Task: estimate the r2SCAN result for Ca2Ag4Zn3Al (P-4m2) (remark: doubtful).
Answer: N(E) within ~0.4 eV of E_F 0.396 states/eV per atom

Task: estimate the r²SCAN+rVV10 result for a Ti3Pt2NiGe3(11-20) slab (P3m1) (4.1 Å thick layer).
Answer: calculated lowest direct bandgap 0.236 eV

Q: What does HSE06 give for Mn2Ge (Fmmm)?
A: The N(E) within ~0.4 eV of E_F is 0.441 states/eV per atom, the spin polarization near the Fermi level is -32.47 % and the largest local spin magnetic moment μ_spin is 4.204 μ_B.

Q: What does r2SCAN give for a neutral B antisite on the S site (site 1 of 3) in Ag2SbBS4 (Pmn21) (32-atom simulation cell)?
A: The total magnetization of the cell is 1 μ_B and the largest local spin magnetic moment μ_spin is 0.145 μ_B.

Q: What does PBEsol give for BaPdRhGe2 (I-4m2)?
A: The N(E) within ~0.4 eV of E_F is 0.643 states/eV per atom.

Task: estimate the PET-OMat-S (machine-learned potential) result for a S-on-Se substitution in a sheet of TiSe2 (1 in every 24 substituted).
Answer: energy of substitution -0.29 eV

Q: What does r2SCAN give for a Cl-on-Te substitution (next to 6 Pb) in Pb2SnSTe2 (P3m1) (1 in every 8 substituted) (remark: doubtful)?
A: The total magnetization of the cell is 0.000 μ_B and the largest local spin magnetic moment μ_spin is 0.000 μ_B.

Task: estimate the PBEsol result for a Si-on-O substitution in BaWO4 (C2/c) (1 in every 16 substituted).
Answer: energy of substitution 7.08 eV

Task: estimate the HSEsol result for a sheet of Nb3ReSe8 (Cm) (2 layers).
Answer: largest local spin magnetic moment μ_spin 0.643 μ_B

Q: What does r2SCAN give for a neutral Fe antisite on the Ni site (next to 8 Fe and 4 Ni) in Fe5Ni3 (Cmmm) (32-atom simulation cell) (remark: doubtful: it relaxed to a cell whose proportions differ from the given one's by over 8%)?
A: The N(E) within ~0.4 eV of E_F is 0.707 states/eV per atom, the spin polarization near the Fermi level is -61.49 %, the total magnetization of the cell is 66.63 μ_B and the largest local spin magnetic moment μ_spin is 2.963 μ_B.

Task: estimate the LDA result for a RbSrSb(100) slab (P4/nmm) (8.4 Å thick layer).
Answer: CBM depth below vacuum 2.95 eV

Task: estimate the PBEsol result for a neutral C vacancy defect (5-fold site) in RbC (Pnma) (supercell of 32 atoms, under rubidium-rich conditions).
Answer: defect formation enthalpy ΔH_f 4.07 eV

Task: estimate the r2SCAN result for an AuO(001) slab (C2/c) (7.7 Å thick layer).
Answer: surface energy γ 1.21 J/m2

Q: What does r²SCAN+rVV10 give for a Cl-on-Te substitution (next to 2 Mn and 1 Ti) in a sheet of Ti2MnTe6 (1 in every 18 substituted)?
A: The N(E) within ~0.4 eV of E_F is 0.329 states/eV per atom, the spin polarization near the Fermi level is 39.65 %, the total magnetization of the cell is 11.23 μ_B and the largest local spin magnetic moment μ_spin is 3.998 μ_B.

Task: estimate the HSE12s result for a Hf4C2AsTe(11-20) slab (P-6m2) (3.4 Å thick layer) (remark: doubtful: it includes the strain energy of another functional's geometry).
Answer: surface energy γ 1.44 J/m2

Task: estimate the BEEF-vdW result for ordered LuTa0.5Nb0.5O4 (P2).
Answer: calculated maximum gap around the Fermi energy 3.747 eV and calculated highest occupied to lowest unoccupied eigenvalue gap 3.747 eV

Task: estimate the r²SCAN+rVV10+SOC result for N substituting for O in Sc2Ti2Sn2O (I4/mmm) (1 in 5).
Answer: N(E) within ~0.4 eV of E_F 0.806 states/eV per atom

Q: What does r2SCAN give for Fe substituting for Co in Nb2Cr3Co (R-3m) (1 in 4)?
A: The spin polarization near the Fermi level is -0.09 % and the largest local spin magnetic moment μ_spin is 2.537 μ_B.

Q: What does r2SCAN give for a wurtzite CdSe(10-10) slab (P63mc) (11.2 Å thick layer)?
A: The mean nearest-neighbor separation is 2.606 angstrom, the distance between the top and bottom atomic planes of the slab is 9.287 angstrom and the closest atom–atom distance is 2.537 angstrom.

Q: What does optB88-vdW give for an In4SnTe5(100) slab (I4/mmm) (6.6 Å thick layer) (remark: doubtful: it includes the strain energy of another functional's geometry)?
A: The surface energy γ is 0.43 J/m2.

Task: estimate the HISS+SOC result for a SrAg4(100) slab (I4/mmm) (4.3 Å thick layer) (remark: doubtful: it includes the strain energy of another functional's geometry).
Answer: surface energy γ 0.64 J/m2

Task: estimate the HISS+SOC result for an IrBiSb(100) slab (P21/c) (6.1 Å thick layer) (remark: doubtful: it includes the strain energy of another functional's geometry).
Answer: surface energy γ 0.88 J/m2

Task: estimate the HSE06 result for an Au-on-Zn substitution in Ag2ZnSiO4 (Pc) (1 in every 4 substituted).
Answer: energy of substitution 4.83 eV

Task: estimate the LDA result for a TeSe5(100) slab (C2) (10.5 Å thick layer) (remark: doubtful: it includes the strain energy of another functional's geometry).
Answer: surface energy γ 0.60 J/m2

Task: estimate the HSE06 result for a Sn-on-In substitution in Mg3Au2In (Pmc21) (1 in every 4 substituted).
Answer: energy of substitution 0.21 eV

Q: What does PBEsol give for a (11-20) film of ScAuIn (about 9 Å thick, with Mg for the outermost In)?
A: The mean nearest-neighbor separation is 2.765 angstrom, the distance between the outermost atomic planes is 8.026 angstrom and the nearest-neighbour separation between a substitutional atom and the host film is 2.712 angstrom.

Q: What does PBEsol give for ordered Hf0.2Zr0.4Ti0.4N (Immm)?
A: The bulk modulus is 276 GPa.

Task: estimate the r2SCAN result for the (100) surface of SrInP (P4/nmm) (4.3 Å film).
Answer: mean nearest-neighbor separation 2.577 angstrom, distance between the top and bottom atomic planes of the slab 1.906 angstrom and closest atom–atom distance 2.420 angstrom

Q: What does HISS give for a P-on-B substitution in LaRu2In2B (P4/mmm) (1 in every 4 substituted)?
A: The N(E) within ~0.4 eV of E_F is 0.300 states/eV per atom.

Q: What does PBEsol give for an ordered Hg0.4Zn0.6Se(100) slab (Imm2) (8.2 Å thick layer)?
A: The surface energy γ is 0.30 J/m2.

Q: What does r2SCAN give for Rh2Cu5 (C2/c)?
A: The enthalpy of formation is 0.06 eV atom⁻¹.

Q: What does HSE06 give for the (11-20) surface of SrZnOTe (P63mc) (10.4 Å film)?
A: The mean nearest-neighbor separation is 2.171 angstrom, the distance between the top and bottom atomic planes of the slab is 9.095 angstrom and the closest atom–atom distance is 1.833 angstrom.